Simulation summary

Rh<sub>4</sub>SiSb<sub>3</sub> (#6) was studied in DFT-r2SCAN, where its ħω_p equals 3.18 eV, its Fermi velocity v<sub>F</sub> (rms) equals 4.46 ×10⁵ m/s, its ρλ equals 24.5 ×10⁻¹⁶ Ω m², its minimum plasma energy ħω_p equals 2.71 eV, its largest intraband plasma frequency equals 3.80 eV and its product of resistivity and electron mean free path along the most favourable axis equals 18.8 ×10⁻¹⁶ Ω m².

The 237Np Mössbauer spectrum of Np(SO4)2 (C2/m) was studied in DFT-r2SCAN, where its Np IS vs. NpAl<sub>2</sub> equals 5 mm/s.

Within r²SCAN+rVV10, Sr2P2Se6 (P21/c) is found to have a VB1–VB2 splitting of 0.00 eV.

SrMg<sub>14</sub>MnO<sub>16</sub> (#47) was studied in r²SCAN+U, where its conduction-band effective mass equals 0.36 mₑ.

Within r²SCAN+rVV10, Cs<sub>2</sub>SmYS<sub>4</sub> (#10) is found to have an electron effective mass m<sub>n</sub>* (density of states) of 1.1 mₑ, an effective density of states at the conduction band edge at 300 K of 2.8e+19 per cm³, an E<sub>CB2</sub> − E<sub>CB1</sub> of 0.01 eV, an effective mass of holes of 0.99 mₑ, a hole density-of-states effective mass of 1.9 mₑ and an effective density of states at the valence band edge at 300 K of 6.7e+19 per cm³.

Within r²SCAN shifted to the HSE06 gap, CdHfTeO<sub>6</sub> (#163) is found to have a static refractive index n(0) of 1.94, an ε<sub>∞</sub> of 3.76, a refractive index at 589 nm of 1.97, a long-wavelength Δn of 0.105, a birefringence value (Δn) at λ = 589 nm of 0.111 and a V<sub>d</sub> of 38.

Within DFT-r2SCAN, Fe<sub>4</sub>PdPt<sub>3</sub> (#47) is found to have a rigidity modulus of 83.6 GPa, a modulus of elasticity in tension of 221 GPa, a Poisson's ratio σ of 0.32, a volumetric mass density of 13.7 g/cm^3, a bulk modulus B of 207 GPa and a universal anisotropy of 0.89.

Within r²SCAN+rVV10, Ca2LaMgN (P4/mmm) is found to have a V<sub>zz</sub> at the Ca nucleus of -5.86 ×10²¹ V/m², a quadrupole asymmetry parameter for calcium of 0.14, a magnitude of C<sub>Q</sub>(Ca) of 5.79 MHz, a max. NQR freq. (Ca) of 1.24 MHz, a V<sub>zz</sub> at the La nucleus of -37.2 ×10²¹ V/m² and a quadrupole asymmetry parameter for lanthanum of 0.00.